Computed values

Task: estimate the r2SCAN result for SmH3 in P-3c1.
Answer: volume 10.5 Å³ per atom

Task: estimate the r2SCAN result for hexagonal Y2O2S in P-3m1.
Answer: volume 16.4 Å³ per atom

Task: estimate the r2SCAN+U result for InVO(PO4) in P-1.
Answer: volume 11.7 Å³ per atom

Task: estimate the r2SCAN result for Pt$_{2}$Sc$_{2}$O$_{7}$ in Fd$\bar{3}$m, cubic.
Answer: volume 10.9 Å³ per atom